DFT results

HSE06 gives CaRuO4 (P-1) an ε_inf of 4.40, a refractive index n of 2.10, a n_max − n_min of 0.223, a reflectance R (hν < Eg) of 0.126 and an electronic polarizability volume of 9.72 Å³ per formula unit.